1. Ga$_{8}$Mn$_{4}$Sc in I4/mmm: r2SCAN volume per atom 15.1 Å^3/atom
2. Al$_{2}$MgNiO$_{6}$ in R$\bar{3}$: r2SCAN volume per atom 8.8 Å^3/atom